| Crystal | Symmetry | Functional | Result |
|---|---|---|---|
| tetragonal HfTcSn | I4/mmm, tetragonal | r²SCAN | nearest neighbours (Hf–Tc) 2.75 Å; nearest neighbours (Tc–Sn) 2.80 Å |
| SrCa2Zn2Ga2 | R-3m | r²SCAN | nearest neighbours (Zn–Ga) 2.62 Å; nearest neighbours (Ca–Ga) 3.01 Å; nearest neighbours (Sr–Zn) 3.43 Å |
| triclinic Li$_2$CaHfCl$_8$ | P$\bar{1}$, triclinic | r²SCAN+rVV10 | nearest neighbours (Li–Cl) 2.32 Å; nearest neighbours (Hf–Cl) 2.42 Å; nearest neighbours (Ca–Cl) 2.66 Å |
| Ag4MnGe2S7 | Cc | r²SCAN | nearest neighbours (Ge–S) 2.19 Å; nearest neighbours (Mn–S) 2.39 Å; nearest neighbours (Ag–S) 2.50 Å |